Calculated properties

Pd3Zn7 (C2/m, No. 12)
functional: DFT (r2SCAN)
worst-axis ρ0λ: 11.1 ×10⁻¹⁶ Ω m²

La3Cu2Ag4 (C2/m)
functional: DFT (r2SCAN)
worst-axis ρ0λ: 19.7 ×10⁻¹⁶ Ω m²

Fe2Pd3Pt4 (C2/m, No. 12)
functional: DFT (r2SCAN)
worst-axis ρ0λ: 14.0 ×10⁻¹⁶ Ω m²
spin polarisation of the current: 48 %

Ca3In2Ga (P-3m1, No. 164)
functional: DFT (r2SCAN)
worst-axis ρ0λ: 12.7 ×10⁻¹⁶ Ω m²

HfVSe4 (C2/m, No. 12)
functional: r²SCAN+rVV10
worst-axis ρ0λ: 126 ×10⁻¹⁶ Ω m²
spin polarisation of the current: 22 %

AgAuSn3 (C2/c, No. 15)
functional: DFT (r2SCAN)
worst-axis ρ0λ: 25.2 ×10⁻¹⁶ Ω m²

Sc5GaAl4 (P4/mmm, No. 123)
functional: DFT (r2SCAN)
worst-axis ρ0λ: 24.4 ×10⁻¹⁶ Ω m²

TaWSi (Pnma, No. 62)
functional: DFT (r2SCAN)
worst-axis ρ0λ: 17.0 ×10⁻¹⁶ Ω m²

MgAg3ZnAl (Cmcm, No. 63)
functional: DFT (r2SCAN)
worst-axis ρ0λ: 10.9 ×10⁻¹⁶ Ω m²

Y6Co2Pd (Immm, No. 71)
functional: DFT (r2SCAN)
worst-axis ρ0λ: 45.6 ×10⁻¹⁶ Ω m²
spin polarisation of the current: -6 %

Ba2Pt4Ge3As (P-4m2, No. 115)
functional: DFT (r2SCAN)
worst-axis ρ0λ: 98.5 ×10⁻¹⁶ Ω m²

CaCo2RhSi2 (Imma)
functional: DFT (r2SCAN)
worst-axis ρ0λ: 31.7 ×10⁻¹⁶ Ω m²